Simulation summary

Ru(0001)-(2×2) with 0.25 ML of O in hcp sites, I atom (bonded to Ti, and to 3 Ru of the surface; one of 2 alike) of intact adsorbed TiI4, coverage 0.99 per nm² | r2SCAN ΔSCF on r2SCAN+rVV10 geometries (remark: not checked against measurements; partly dissociated, with a bond stretched by over 18%; at best metastable, as a reacted form is lower; a bond of the surface opens) | core-level I 3d5/2 binding-energy shift (relative to I bonded to Ti in gaseous titanium tetraiodide, after adding the adsorbate-free surface's work function) -1.02 eV | initial-state part of the I 3d5/2 shift (relative to I bonded to Ti in gaseous titanium tetraiodide, after adding the adsorbate-free surface's work function) 1.36 eV | final-state (screening) part of the I 3d5/2 shift (relative to I bonded to Ti in gaseous titanium tetraiodide, after adding the adsorbate-free surface's work function) -2.38 eV
CrB-type VB (space group Cmcm) | r²SCAN (remark: not checked against measurements) | ρλ along the a axis at constant λ 18.0 ×10⁻¹⁶ Ω m² | ρ₀λ product along b (constant mean free path approximation) 11.9 ×10⁻¹⁶ Ω m² | resistivity–mean free path product for transport along c, constant-λ approximation 11.8 ×10⁻¹⁶ Ω m² | direction-averaged ρ₀λ product (constant mean free path approximation) 13.4 ×10⁻¹⁶ Ω m²
ilmenite-type CdTiO3, stress-free, space group R-3 | r2SCAN+rVV10 (remark: not checked against measurements; the ilmenite-type cell's phonons weren't tested) | mean bond distance around Cd 2.283 Å | ECoN(Cd) 5.6 | mean bond distance around Ti 1.946 Å | ECoN(Ti) 5.5
hydroxylated monoclinic HfO2(-111) slab carrying 2.3 bridging and 2.3 terminal OH groups per square nanometer, band of the W-O stretch of O bonded to W (mixed with the bend of OH bonded to two Hf; one mode per cell) at the reacting site after the step O-H* + WF6 → O-WF5* + HF, 1.3 nm² cell | r2SCAN+rVV10 (remark: the product may have lower forms) | average length of the stretching bonds 1.706 Å | bond-parallel Cartesian force constant k_∥ between the two bonded atoms 50.9 eV/Å² | relative weight of the specified vibration in the band 73 %
gaseous RuCl2(CO)2⁺, doublet, cation of: dicarbonyldichlororuthenium | ωB97X-D3(BJ) (remark: a ground state's spin is unsure) | q_Hirshfeld(Ru) 0.63 e | Hirshfeld charge per Cl atom -0.03 e | Hirshfeld fragment charge of each CO ligand 0.22 e | integrated spin density on the Ru atom (Hirshfeld partitioning) 0.47 | Hirshfeld spin on each Cl 0.26 | Hirshfeld spin per CO 0.00
Au_4 cluster on TiN(111) with NH at 100% of the next-layer N sites, lowest form found, unreacted with the surface | PBEsol (remark: the same calculation in r2SCAN+rVV10 missed its lab check; a larger cell may hold a lower, longer shape; an idealized termination) | energy gain per atom on clustering of isolated adatoms (positive if clustering is favorable) 0.57 eV | binding energy of one atom to the rest of the adsorbed cluster, relative to an isolated adatom (positive if bound) 0.71 eV | E_f/atom, referenced to the bulk metal 1.44 eV | mean adsorption energy per atom relative to free atoms (positive = exothermic) 2.29 eV | dissociation energy into adsorbed 2-atom and 2-atom clusters 0.94 eV
bare (110)-oriented tungsten surface, Mo atom (in Cl3MoO; bonded to O and 3 Cl, and to 2 W of the surface) of the adsorbed product of the step MoOCl4 → MoOCl3* + Cl*, coverage 0.88 per nm² | PBEsol ΔSCF on r2SCAN+rVV10 geometries (remark: its lab check passed, but had no case like this; not fully relaxed in its magnetic state; its calibration, in a metal, may not carry over; the product may have lower forms; less sure for a transition metal in a compound) | Mo 3d5/2 binding energy (referenced to the Fermi level, calibrated to one measured line) 227.93 eV
the gas-phase reaction CH3CH(CH3)NC(CH3)NC(CH3)CH3 → CH3C(CH3)NC(CH3)N + CH3CHCH3 | rev-vdW-DF2//PBE0-D3(BJ) (remark: not checked against measurements) | reaction enthalpy at 298 K 312.0 kJ mol⁻¹